With r2SCAN+rVV10, we obtain for the reaction RuO4 → RuO3* + O* at a full inhibitor layer of benzotriazole (bound by benzotriazole → C6H4N3* + ½ H2; 4.7 per nm²) on bare Cu(111) (1.48 nm² cell) (remark: the inhibitors move aside, over an unknown barrier) a r‡(Ru–O) for the reacting atoms of 2.72 Å, a r‡(Ru–Cu) for the reacting atoms of 2.69 Å and a r‡(O–Cu) for the reacting atoms of 1.86 Å. Calculations on the reaction Ru(chd)(CO)3 → Ru(chd)(CO)2* + CO (Ru(chd)(CO)3 = tricarbonyl(1,3-cyclohexadiene)ruthenium) at a full inhibitor layer of acetic acid (bound by AcOH + OH* → C2H3O2* + H2O; 0.7 per nm²) on methylated amorphous SiO₂ with 2.8 × 10¹⁴ Si-CH₃/cm² and 1.4 × 10¹⁴ OH/cm² (SiOCH model) (1.45 nm² supercell) with r2SCAN+rVV10 (remark: an unconfirmed saddle; one patch of a glass that a learned potential made; the slab may have a lower form) yield a r‡(Ru–O) for the reacting atoms of 2.71 Å and a r‡(Ru–C) for the reacting atoms of 2.73 Å. With r2SCAN+rVV10, we obtain for the reaction RuO4 → RuO3* + O* at a full inhibitor layer of pivalic acid (bound by tBuCOOH → C5H9O2* + ½ H2; 3.8 per nm²), less one molecule per cell, on clean (0001) facet of Ru (1.57 nm² supercell) (remark: an unconfirmed saddle; other bonds change too) a reacting Ru-O distance at the transition state (shorter of two) of 2.03 Å and a longer reacting Ru-O distance at the transition state of 2.50 Å. Calculations on the reaction [C4H10O3P]* + Ru(tmm)(CO)3 → [C4H10O3P]Ru(tmm)(CO)2* + CO (Ru(tmm)(CO)3 = tricarbonyl(trimethylenemethane)ruthenium) at a full inhibitor layer of butylphosphonic acid (bound by BuPO3H2 + OH* → PC4H10O3* + H2O; 3.3 per nm²), less one molecule per cell, on amorphous HfO₂ with 6.7 OH per 100 Å² of surface (1.19 nm² supercell) with r2SCAN+rVV10 (remark: an unconfirmed saddle; one patch of a glass that a learned potential made) yield a r‡(Ru–O) for the reacting atoms of 2.68 Å and a r‡(Ru–C) for the reacting atoms of 2.77 Å. Calculations on the reaction [C4H11O3P]* + Ru(tmm)(CO)3 → [C4H11O3P]Ru(tmm)(CO)2* + CO (Ru(tmm)(CO)3 = tricarbonyl(trimethylenemethane)ruthenium) at a full inhibitor layer of butylphosphonic acid (bound by BuPO3H2 + OH* → PC4H10O3* + H2O; 4.5 per nm²) on hydroxylated m-ZrO₂(-111) with 4.5 bridging OH/nm² (1.33 nm² supercell) with r2SCAN+rVV10 (remark: an unconfirmed saddle; the reference layer relaxed to a lower form) yield a r‡(Ru–O) for the reacting atoms of 3.20 Å and a r‡(Ru–C) for the reacting atoms of 3.49 Å. With r2SCAN+rVV10, we obtain for the reaction [C5H13O2Si]* + Ru(tmm)(CO)3 → [C5H13O2Si]Ru(tmm)(CO)2* + CO (Ru(tmm)(CO)3 = tricarbonyl(trimethylenemethane)ruthenium) at a full inhibitor layer of trimethoxy(propyl)silane (bound by Si(nPr)(OMe)3 + H* → SiC5H13O2* + CH4O; 2.0 per nm²), less one molecule per cell, on amorphous TiO2 with 4.1 OH per nm² (1.46 nm² cell) (remark: one patch of a glass that a learned potential made) a r‡(Ru–O) for the reacting atoms of 2.74 Å and a r‡(Ru–C) for the reacting atoms of 2.76 Å. With r2SCAN+rVV10, we obtain for the reaction [CHO2]* + Ru(tmm)(CO)3 → [CHO2]Ru(tmm)(CO)2* + CO (Ru(tmm)(CO)3 = tricarbonyl(trimethylenemethane)ruthenium) at a full inhibitor layer of HCOOH (bound by HCOOH + NH2* → CHO2* + NH3; 4.3 per nm²) on a-Si₃N₄ with 4.3 NH₂/nm² and 4.3 NH/nm² (1.16 nm² supercell) (remark: an unconfirmed saddle; one patch of a glass that a learned potential made; the slab has a lower form) a r‡(Ru–O) for the reacting atoms of 2.69 Å and a r‡(Ru–C) for the reacting atoms of 2.74 Å. With r2SCAN+rVV10, we obtain for the reaction Ru(tmm)(CO)3 → Ru(tmm)(CO)2* + CO (Ru(tmm)(CO)3 = tricarbonyl(trimethylenemethane)ruthenium) at a full inhibitor layer of (dimethylamino)trimethylsilane (bound by SiMe3(NMe2) + H* → SiC3H9* + C2H7N; 2.7 per nm²), less one molecule per cell, on amorphous WO₃ surface bearing 4.1 OH groups per square nanometer, a model of the native oxide on W metal (1.46 nm² supercell) (remark: an unconfirmed saddle; one patch of a glass that a learned potential made) a r‡(Ru–O) for the reacting atoms of 2.66 Å and a r‡(Ru–C) for the reacting atoms of 2.77 Å.